Formula, System, Method, Remark, Nuclear quadrupole coupling constant C_Q of ⁷¹Ga [MHz], Quadrupolar asymmetry parameter ηQ
a-InGaZnO4 cooled at a rate of 3 × 10¹² K/s, "Ga atom (bonded to 4 O; 2.49 Å from the defect) at interstitial H (charge -1; as H on metal; nearest metals Ga at 1.7 Å, Zn at 1.8 Å, Ga at 2.5 Å, In at 2.9 Å and In at 3.2 Å)", DFT (r2SCAN), such values missed their lab check; a learned potential made the glass; usually not the lowest form at this charge, -19.2, 0.34